PBE run on TaNbAsP (Imm2) finished: formation energy = -0.8 eV atom⁻¹
revPBE run on IrPt2PdSi4 (Pm) (remark: doubtful: it includes the strain energy of another functional's geometry) finished: formation energy = -0.6 eV atom⁻¹
PBEsol run on MnRuPtCo (P4mm) (remark: not the ground state) finished: formation energy = 0.0 eV atom⁻¹
AM05 run on TiNbRu2 (P4/mmm) (remark: doubtful: it includes the strain energy of another functional's geometry) finished: formation energy = -0.5 eV atom⁻¹